First-principles data

According to r2SCAN+rVV10 with HSE06 band edges, Mo(110) on Mg2SiO4(100) (olivine structure) has an n-type Schottky barrier height of 2.77 eV.
According to r2SCAN+rVV10 with HSE06 band edges, Cmcm TiSi2(010) on Fm-3m CaS(100) (remark: this method failed a lab check: a barrier's change between two metals on one substrate) has an n-type Schottky barrier height of 0.853 eV and a p-type Schottky barrier height of 2.54 eV.
According to r2SCAN+rVV10 with HSE06 band edges, a film of ScSi(001) on AlN(10-10) (remark: this method failed a lab check: a barrier's change between two metals on one substrate) has an n-type Schottky barrier height of 2.12 eV and a p-type Schottky barrier height of 3.53 eV.
According to r2SCAN+rVV10 with HSE06 band edges, a film of hexagonal NbN(10-11) on RuGa2(111) (remark: this method failed a lab check: a barrier's change between two metals on one substrate) has an n-type Schottky barrier height of 0.548 eV and a p-type Schottky barrier height of 0.0409 eV.
According to r2SCAN+rVV10 with HSE06 band edges, a film of Ti3Al(0001) on ScAlN2(100) [wurtzite (11-20)] (remark: this method failed a lab check: a barrier's change between two metals on one substrate) has an n-type Schottky barrier height of 1.31 eV and a p-type Schottky barrier height of 2.90 eV.
At the r2SCAN+rVV10 with HSE06 band edges level, a film of hexagonal NbN(10-11) on MgAl2O4(110), lattice match 2 (remark: this method failed a lab check: a barrier's change between two metals on one substrate) shows an n-type Schottky barrier height of 2.78 eV and a p-type Schottky barrier height of 4.49 eV.
At the r2SCAN+rVV10 with HSE06 band edges level, Zn(10-10)/1L-antimonene (remark: this method failed a lab check: a barrier's change between two contacts, against spectra) shows an n-type Schottky barrier height of 0.772 eV and a p-type Schottky barrier height of 0.698 eV.
According to r2SCAN+rVV10 with HSE06 band edges, Pm-3m BaMoO3(100) on Fm-3m NaCl(100) (remark: this method failed a lab check: a barrier's change between two metals on one substrate) has an n-type Schottky barrier height of 2.18 eV and a p-type Schottky barrier height of 4.50 eV.
According to r2SCAN+rVV10 with HSE06 band edges, a film of tetragonal MoO2(100) on AlGaN2(100) [wurtzite (11-20)], lattice match 2 (remark: this method failed a lab check: a barrier's change between two metals on one substrate) has an n-type Schottky barrier height of 2.30 eV and a p-type Schottky barrier height of 2.09 eV.
At the r2SCAN+rVV10 with HSE06 band edges level, a film of NdPt2(110) on SrSnO3(001), lattice match 2 (remark: this method failed a lab check: a barrier's change between two metals on one substrate; 4f levels left out) shows an n-type Schottky barrier height of 0.125 eV and a p-type Schottky barrier height of 3.45 eV.
According to r2SCAN+rVV10 with HSE06 band edges, a film of V3B2(100) on ZnO(10-10) (remark: this method failed a lab check: a barrier's change between two metals on one substrate) has an n-type Schottky barrier height of -0.184 eV and a p-type Schottky barrier height of 2.71 eV.
According to r2SCAN+rVV10 with HSE06 band edges, a film of LaRu2(100) on NaCl(100) (remark: this method failed a lab check: a barrier's change between two metals on one substrate) has an n-type Schottky barrier height of 1.34 eV and a p-type Schottky barrier height of 5.34 eV.
At the r2SCAN+rVV10 with HSE06 band edges level, Ir(100)/1L-WSi2N4 (remark: this method failed a lab check: a barrier's change between two contacts, against spectra) shows an n-type Schottky barrier height of 1.87 eV and a p-type Schottky barrier height of 0.825 eV.
According to r2SCAN+rVV10 with HSE06 band edges, a film of Pd(110) on AlSb(110), lattice match 2 (remark: this method failed a lab check: a barrier's change between two metals on one substrate) has an n-type Schottky barrier height of 1.11 eV and a p-type Schottky barrier height of 0.444 eV.
At the r2SCAN+rVV10 with HSE06 band edges level, a film of MoSi2(101) on AlNbO4(001) (remark: this method failed a lab check: a barrier's change between two metals on one substrate) shows an n-type Schottky barrier height of 0.584 eV and a p-type Schottky barrier height of 4.53 eV.
According to r2SCAN+rVV10 with HSE06 band edges, a film of NiAl(110) on CaBr2(110) (remark: this method failed a lab check: a barrier's change between two metals on one substrate) has an n-type Schottky barrier height of 2.23 eV and a p-type Schottky barrier height of 3.66 eV.